| Formula | Symmetry | Theory | Bulk modulus [GPa] |
|---|---|---|---|
| orthorhombic Ti$_3$TaNb$_2$W$_3$Al$_3$ | Cmm2 | PBEsol | 172 |
| LiRhF4 | Cmmm | rVV10 | 64 |
| cubic MnFe$_3$ | Pm$\bar{3}$m | MEAM (force field) | 164 |
| trigonal MgSnSeO$_6$ | P312 | PBEsol | 123 |
| SrSnSSe | Pmm2 | PET-OMAD-S (machine-learned potential) | 45 |
| rhombohedral Ta$_2$Nb$_3$V | R$\bar{3}$m | PET-OMAD-S (machine-learned potential) | 170 |
| tetragonal YPtZnAl$_2$ | I4mm | PBEsol | 106 |
| hexagonal Mg$_2$TaAlB$_8$ | P6/mmm | SevenNet-l3i5 (machine-learned potential) | 153 |